First-principles data

ZrTe$_{3}$ in P2$_{1}$/m, monoclinic by r²SCAN+rVV10 → E$_{f}$ -0.83 eV/atom
Al$_{7}$Cu$_{16}$Tm$_{6}$ in Fm-3m, cubic by r²SCAN → E$_{f}$ -0.42 eV/atom